DFT results

r2SCAN on HSE06 geometries predicts that Sn on Si's site next to interstitial Ni in diamond cubic Si in Fd-3m (charge +1, spin 1/2, about Cs symmetry, nucleus: Ni with 5 Si at 2.26 to 2.38 Å and 1 Sn at 2.52 Å, part of the defect and with the most spin) (remark: not checked against measurements; sensitive to the k-mesh) has a nickel-61 quadrupolar coupling constant CQ of 1.27 MHz.

r2SCAN on HSE06 geometries gives a substitutional Ni dopant (NiC) in carbon (C) in Fd-3m (charge +1, spin 1/2, about C2v symmetry, nucleus: Ni with 4 C at 1.75 to 1.78 Å, part of the defect and with the most spin) (remark: not checked against measurements) a nickel-61 quadrupolar coupling constant CQ of -59.1 MHz.

DD-PBE0 on HSE06 geometries predicts that Ni in an interstitial position (Niᵢ) in α-alumina in R-3c (charge -1, spin 1/2, about C1 symmetry, nucleus: Ni with 3 O at 1.97 to 2.22 Å and 4 Al at 2.18 to 2.28 Å, part of the defect and with the most spin) (remark: not checked against measurements; this charge is never the stable one) has a nickel-61 quadrupolar coupling constant CQ of 26.0 MHz.